formula & symmetry & method & bulk modulus [GPa] \\
\hline
La₄Zn₄Si₃Ge & C2 & DFT-PBEsol & 82 \\